Simulation summary

With rev-vdW-DF2, we obtain for InSbSe3 (R3m) a volume of 29 Å3/atom.
Calculations on FeRh3N (P4/mmm) with GGA-PBE yield a magnetization M of 0.0 μB per atom.
With GGA-PBE, we obtain for LuHfIr (P4/nmm) a magnetization M of 0.0 μB per atom.
With r2SCAN+U, we obtain for FeSb2O6 (P4_2/mnm) (remark: the magnetic order is undecided) a maximum magnetic moment on an individual atom of 3.47 μ_B, a magnetisation μ_0M of 0.00 T, a magnitude of the spin polarisation of the Fermi-level density of states of 0.0 % and a ferromagnetic stabilization energy relative to the lowest competing magnetic order of -4 meV per magnetic atom.
With r2SCAN+U, we obtain for CrV4O4F2 (P2/m) a maximum magnetic moment on an individual atom of 3.04 μ_B, a magnetisation μ_0M of 0.00 T and a ferromagnetic stabilization energy relative to the lowest competing magnetic order of -230 meV per magnetic atom.
With HSE, we obtain for RaBaW2O8 (I-4) a calculated minimum vertical gap between the valence and conduction bands of 6.47 eV, a crystallographic density D_x of 6.78 g/cm3 and a signed distance to the hull of all other phases (positive above) of 2 meV per atom.
Calculations on NaCu3Mn4O12 (Im-3) with r²SCAN yield a volume of 9 Å3/atom.
Calculations on NiTeF6 (R-3) with r2SCAN+U yield a crystallographic density D_x of 4.46 g/cm3 and a signed distance to the hull of all other phases (positive above) of 108 meV per atom.
With DD-r2SCANH with spin-orbit coupling, we obtain for CsCl-type TlCl a minimum direct energy gap less the fundamental gap with the dielectric-dependent hybrid DD-r²SCANH of 0.32 eV.
Calculations on MgB2C2 (Pnma) with r²SCAN yield a volume of 10 Å3/atom.
With r2SCAN+U+rVV10, we obtain for WRe3N4Cl8 (C2) a formation energy per atom of -0.5 eV/atom.
Calculations on MnFe2CoB4 (Imm2) with r²SCAN yield a formation energy per atom of -0.3 eV/atom.
With r²SCAN, we obtain for Gd2CI (P6_3/mmc) a shear modulus of 45 GPa and a tensile modulus of 110 GPa.
With r²SCAN, we obtain for BaCuS2 (P21/c) a magnetization M of 0.0 μB per atom.
With r²SCAN, we obtain for Mn2BeP2 (Ibam) a maximum magnetic moment on an individual atom of 3.77 μ_B, a magnetisation μ_0M of 0.00 T and a ferromagnetic stabilization energy relative to the lowest competing magnetic order of -443.1 meV per magnetic atom.
Calculations on Ga2AlTe3 (C2/m) with r2SCAN+rVV10 yield a formation energy per atom of -0.4 eV/atom.
Calculations on LuMgCd (P63/mmc) with r²SCAN yield a magnetization M of 0.0 μB per atom.
Calculations on HfNi2B2 (I4/mmm) with r²SCAN yield a formation energy per atom of -0.7 eV/atom.
With an optimally tuned hybrid (PBE-based), we obtain for Cs2TiI6 (Fm-3m) a tuned short-range exact-exchange mixing parameter of 41.9 % and a spread of the Wannier function used for tuning of 2.68 Å².
With r2SCANh, we obtain for FeAsO4 (Cmcm) a magnetization M of 0.0 μB per atom.
Calculations on CsMn4SbP2 (P4mm) with r2SCAN+rVV10 yield a formation energy per atom of -0.5 eV/atom.
With r2SCAN+rVV10, we obtain for LiEuAs (Pnma) a maximum magnetic moment on an individual atom of 6.85 μ_B, a magnetisation μ_0M of 1.27 T, a magnitude of the spin polarisation of the Fermi-level density of states of 100 % and a ferromagnetic stabilization energy relative to the lowest competing magnetic order of 18 meV per magnetic atom.
With r2SCAN+U, we obtain for CoTcF6 (R-3) a crystallographic density D_x of 4.30 g/cm3 and a signed distance to the hull of all other phases (positive above) of -72 meV per atom.
Calculations on TbAsS (Pnma) with r²SCAN yield a formation energy per atom of -1.8 eV/atom.